1. Ga$_{2}$Th$_{3}$ in P4/mbm, No. 127, (201) facet: r2SCAN meta-GGA surface formation energy 1.1 J/m²
2. Ga$_{2}$Se$_{2}$Te in I4$_{1}$md, No. 109, (110) facet: HSE06, as a correction to r2SCAN+rVV10 ionization energy of the lowest-energy surface (HSE06) 5.77 eV, E$_{vac}$ − E$_{C}$ (HSE06) 3.35 eV